InGa₃Al₄P₈ (#160) / PET-OMat-S (machine-learned potential) / formation energy from the elements -0.5 eV per atom
Ta3Te (Pm-3n) / r2SCAN meta-GGA / formation energy from the elements 0.1 eV per atom
PbCaS₂ (#166) / r2SCAN+rVV10+SOC / formation energy from the elements -1.6 eV per atom
Mg₂GaPN₄ (#31) / GGA-PBEsol / formation energy from the elements -0.9 eV per atom
RbNa₂As (#166) / DFT-LDA / formation energy from the elements -0.4 eV per atom
CaB₂C₂ (#140) / GGA-PBEsol / formation energy from the elements -0.4 eV per atom
Y₄Se₅S (#2) / SCAN+rVV10 / formation energy from the elements -2.2 eV per atom
SbAuNiSn (P3m1) / DFT-LDA / formation energy from the elements -0.3 eV per atom
HgCdSeTe (#24) / DFT-LDA / formation energy from the elements -0.3 eV per atom
HfZrRh₂As₂ (#115) / r2SCAN meta-GGA / formation energy from the elements -1.1 eV per atom
HfMoS₄ (#6) / SCAN+rVV10 / formation energy from the elements -1.2 eV per atom
CsCdSb (P4/nmm) / PET-MAD-S 1.6 (machine-learned potential) / formation energy from the elements -0.5 eV per atom
LaSeO₃Cl (#11) / r2SCAN+D4 / formation energy from the elements -2.2 eV per atom
Ga4AlAs5 (I-4) / r2SCAN meta-GGA / formation energy from the elements -0.5 eV per atom
BaAsBS₄ (#12) / WC (remark: doubtful: it includes the strain energy of another functional's geometry) / formation energy from the elements -0.9 eV per atom
Cd₂SnSe₄ (#121) / DFT-LDA / formation energy from the elements -0.4 eV per atom
InPCl₆ (#149) / BEEF-vdW / formation energy from the elements -0.9 eV per atom
Hf₂Ta₃VC₆ (#156) / GGA-PBEsol / formation energy from the elements -0.8 eV per atom
AgSn4 (I4/mmm) / HSE06 hybrid DFT / formation energy from the elements 0.1 eV per atom
Ge₅STe₄ (#160) / GGA-PBEsol (remark: doubtful: it relaxed to a cell whose proportions differ from the given one's by over 8%) / formation energy from the elements 0.0 eV per atom
SrCu₂In₂ (#139) / DFT-LDA / formation energy from the elements -0.2 eV per atom
AgNiCu2 (Pmm2) / GGA-PBEsol / formation energy from the elements 0.1 eV per atom
CaCo3B2 (P6/mmm) / MS-PBEl / formation energy from the elements -0.2 eV per atom
YZrSnC (P-3m1) / GGA-PBEsol / formation energy from the elements -0.7 eV per atom
Ti₂NbIr (#40) / r2SCAN meta-GGA / formation energy from the elements -0.6 eV per atom
Sc2HfTe4 (Cmmm) / SG4 / formation energy from the elements -1.1 eV per atom
Al₅P₂Sb₂As (#1) / vdW-DF-C09 / formation energy from the elements -0.4 eV per atom
SrPb₂S₃ (#164) / GGA-PBEsol / formation energy from the elements -1.1 eV per atom
IrPtCu₂Al₄ (#156) / AM05 (remark: doubtful: it includes the strain energy of another functional's geometry) / formation energy from the elements -0.6 eV per atom
HfNbMo₂C₄ (#25) / HSE06 hybrid DFT / formation energy from the elements -0.4 eV per atom
InGa₅ScSb₇ (#160) / SG4 / formation energy from the elements -0.1 eV per atom
Ti₂RuAl₃ (#156) / GGA-PBEsol / formation energy from the elements -0.2 eV per atom